Al1 Ga4 N8 Sc1 Y2 [Amm2, No. 38]
functional: rSCAN
remark: doubtful: it includes the strain energy of another functional's geometry
energy of mixing from YGa2AlN4 and YGa2ScN4 in the Pmm2 structure: 5.614 meV/atom